DFT results

## monoclinic HfO2 (P21/c), Nb on Hf's site next to interstitial O, charge 0, spin 1/2, about C1 symmetry, nucleus: Hf with 8 O at 2.06 to 2.34 Å, 2.11 Å from the atom with the most spin
HSE06 hybrid DFT results
remark: this charge is never the stable one; the isotropic part lacks core polarization
isotropic hyperfine coupling constant of ¹⁷⁷Hf: -27.0 MHz
dipolar ¹⁷⁷Hf hyperfine coupling constant T (A∥ = a_iso + 2T): -0.61 MHz